Simulation summary

a-HfO2 surface, F surface density 6.7 nm⁻², etch step *HfF4 + *O + HF(g) + H2O(g) → *HfF4-F + *O-H + H2O(g) (HF splitting its H-F bond over HfF4 and O, with H2O as the proton's relay), 1.19 nm² cell, Hf site starting with 1.96, 2.03 and 2.03 Å bonds to O and 2.16, 2.18, 2.25 and 2.43 Å bonds to F by HSE06-D3(BJ)//r2SCAN+rVV10 (remark: not checked against measurements; a barrierless path may exist; a higher saddle may lie on the way; one patch of a glass that a learned potential made; one site of one small amorphous model; other bonds change too; the saddle covers only a later part of the step; the surface is metastable, as it has a lower form) => overall barrier (largest rise from any state to a later one, desorption included) 0.60 eV
glassy Hf2Si2O5N2, reaction Si-O + H2O → Si-OH + H-O of one molecule with one Si-O bond, for cleavage of one 1.62 Å bond chosen for its low transition- and final-state energies, with attack on Si bound to 3 O and 1 N, the leaving O bridging 2 Si at 132° by rev-vdW-DF2 on r2SCAN+rVV10 geometries (remark: not checked against measurements; a learned potential made the glass; other bonds change too; the search is unsure in glasses with a metal; includes a lasting rearrangement of the glass) => energy of the molecule beside the bond before it reacts (relative to the free gas and the empty glass) -1.15 eV
Al-doped tetragonal (P42/nmc) HfO2 with Al on 6.25% of cation sites and compensating vacancies on 1.56% of O sites, polar-phase (001) in-plane lattice, ε_∥ = +1%, this phase in its lowest-energy epitaxial orientation, single quasirandom Hf30Al2O63 supercell by r2SCAN+rVV10 (remark: this method missed its lab check; the tetragonal cell is distorted, and is tetragonal only on average) => mean static permittivity (at fixed strain) 28.8, static permittivity normal to the film (at fixed strain, with its fourfold axis in the film's plane) 33.8, lowest principal static permittivity (at fixed strain) 20.1, middle principal static permittivity (at fixed strain) 31.9, highest principal static permittivity (at fixed strain) 34.4
otherwise hydrogen-covered silicon (110) surface, reaction NH3(g) → NH2* + H* (dissociative adsorption) at two bonded surface atoms (bare Si and bare Si), 1.25 nm² supercell by r2SCAN+rVV10 => length of the new N-Si bond in the product 1.73 Å, length of the new H-Si bond in the product 1.50 Å
the gas-phase reaction AgCl(SMe2) → AgCl + Me2S by a collision-limit estimate on ωB97M-V//PBE0-D3(BJ) (remark: not checked against measurements) => log10 of an upper bound on the high-pressure rate constant in s⁻¹ (200 °C) 4.0, log10 of an upper bound on the high-pressure rate constant in s⁻¹ (300 °C) 6.3, log10 of an upper bound on the high-pressure rate constant in s⁻¹ (400 °C) 7.9
loss of F⁻ from WF4(OH) on gas-phase electron attachment to leave neutral WF3(OH) by r2SCAN-D4//ωB97X-D3(BJ) (remark: not checked against measurements) => thermochemical threshold energy at 0 K 1.79 eV
gas-phase ion-pair formation e⁻ + Zr(OEt)4 → Zr(OEt)3⁺ + OEt⁻ + e⁻ by r2SCAN-D4//ωB97X-D3(BJ) (remark: not checked against measurements) => thermochemical threshold energy at 0 K 8.80 eV
non-crystalline InGaZnO4, In atom (neighbours O at 2.10, 2.15, 2.17, 2.25, 2.27 and 2.54 Å; nearest metal Ga at 3.00 Å; 3.88 Å from the defect) at an O vacancy holding one H (charge 0; as H on metal; the missing O was bonded to 1 In, 1 Ga and 1 Zn; nearest metals Ga at 1.8 Å, Zn at 2.1 Å, In at 2.5 Å, Zn at 2.7 Å and Zn at 3.2 Å) by HSE06 on r2SCAN geometries (remark: not checked against measurements; a learned potential made the glass; it may ionize in a larger cell; this method's Ga and In couplings were 30 to 70% too small in two measured radicals; the isotropic part lacks core polarization; this form is never the stable one in HSE06) => isotropic ¹¹⁵In hyperfine coupling 174 MHz, principal ¹¹⁵In hyperfine value (smallest in size) 169 MHz, principal ¹¹⁵In hyperfine value (middle in size) 170 MHz, principal ¹¹⁵In hyperfine value (largest in size) 182 MHz